DFT results

technetium iridium boride TcIrB4 in Pmm2 by isotropic Eliashberg theory in r²SCAN → Tc obtained from the isotropic Eliashberg equations with the r²SCAN functional 5.1 K
K2Nb2Si3O12 in P-6 by r²SCAN → ρ_calc 2.95 g/cm³, formation energy ΔEcp relative to the most competing phases 101 meV/atom, cohesive energy 6.12 eV atom⁻¹